Simulation summary

## MgSO3·5H2O (P1)
the RPA on the volume (on r2SCAN's orbitals) results
RPA equilibrium volume: 8.38 A^3/atom

## NaMnFeO3 (P1, no. 1)
r2SCAN+U results
magnetization M: 0.0 μ_B/atom